With PBEsol, we obtain for Pb₃Sn₂S₄Se in R3m (+1.6% (0001) biaxial strain, out-of-plane dimension fixed) a strain energy per atom of 5.031 meV atom⁻¹ and a mean in-plane stress σ_∥ (positive = tensile) of 1.905 GPa.